Simulation summary

amorphous ternary oxide containing gallium and zinc in a mole ratio of 1 to 1, O atom (bonded to 3 Ga; 3.46 Å from the defect) at an O vacancy holding two H (charge +2; as one H on metal and a hydroxyl; the missing O was bonded to 2 Ga and 1 Zn; nearest metals Ga at 1.5 Å, Zn at 2.4 Å, Ga at 2.5 Å, Zn at 3.1 Å and Zn at 3.3 Å)
functional: r2SCAN meta-GGA
remark: not checked against measurements; a learned potential made the glass; without the cell's charged background, about 0.2 eV higher per unit of positive charge; with the core hole its sign may differ
O 1s binding energy shift in the initial-state approximation, relative to the O mean in the pristine film: 0.55 eV
initial-state contribution to the O 1s binding energy shift, referenced to the same atom with no defect present: 0.15 eV

reaction cyclo[CH(SiH)CHCHCHCH]* → (Cp)* + SiH* on Si/Ti-terminated Ti₅Si₃(0001)
functional: RPBE//rev-vdW-DF2
remark: the program warned about an electronic state
transition-state energy relative to the adsorbed reactant: 0.18 eV